Computed values

[harmonic transition-state theory on RPBE//rev-vdW-DF2] surface dissociation step CH3C(CH3)CH3* + * → CH3C(CH2)CH3* + H* on N/Ti-terminated TiN(100) (remark: a much lower path may exist): base-10 logarithm of the forward reaction rate constant in s⁻¹ at 200 °C = 3.6, base-10 logarithm of the forward reaction rate constant in s⁻¹ at 300 °C = 5.5, base-10 logarithm of the forward reaction rate constant in s⁻¹ at 400 °C = 6.9, log10 of the reverse rate coefficient in s⁻¹ per surface site at 300 °C, for unit coverages of the reacting species = 8.6
[DFT (r2SCAN)] Al3Zr (I4/mmm), Ti_Zr defect, Al3Zr-type structure: Ω_rel (supercell size: 200 sites) = -6.5 Å³, shortest defect–Al distance = 2.78 Å, Q_Bader(Ti), defect atom = 0.93 e